Simulation summary

## normal Ge–Ge bond carrying 2 additional H atoms close to the interface of GeO$_2$ on Ge(001), located in Ge, interface 1 at a distance of 1.1 Å
HISS results
remark: one site in one model; shallow levels aren't counted; the passivant doesn't stay bonded at the defect; its depth differs with its charge
most stable defect charge state with the Fermi energy at the top of the germanium valence band: 2 e
stable charge state at the Ge CBM: 0.00 e